Calculated properties

## HCOOH* → CHOH* + O* on Mo(110) precovered with 6.2 O/nm², supercell area of 1.12 nm²
rev-vdW-DF2 results
remark: this method missed its lab check on clean surfaces' barriers; the layer rearranges into a higher form than its reference, and a lower one may exist; the barrier may be too high, as the path starts above the reactants' lowest state
activation energy (Ea) relative to the adsorbed reactant state: 0.36 eV